formula	symmetry	system	theory	result	experimental value
BaSrHf2O6	Cmmm	neutral Hf vacancy, 30-atom cell, from the pure elements	DFT (PBE)	E_f 16.2 eV	-
rock salt LiF	-	(110)-oriented surface, film 7.2 angstroms in thickness	DFT (r2SCAN)	ionization potential (IP) 7.5 eV	LiF (Fm-3m): ionisation energy 12 eV (photoemission threshold, Eg + Ea)
CO2	P3121, No. 152	Ge dopant on a C site, 1 in every 9 substituted	DFT (PBEsol)	a-axis length 4.227 Å; lattice parameter c 4.662 Å; mean dopant-site bond length (CN = 4) 1.729 Å; change in average atomic volume 8.432 %	-
NaLiTiMoO6	R3, No. 146	-	PET-MAD-S 1.6+D3(BJ) (machine-learned potential)	Hill shear modulus 36.69 GPa; Hill-averaged Young's modulus 98.02 GPa; single-crystal elastic constant C11 187.9 GPa; single-crystal elastic constant C12 62.49 GPa; single-crystal elastic constant C13 49.95 GPa; single-crystal elastic constant C33 194.7 GPa	-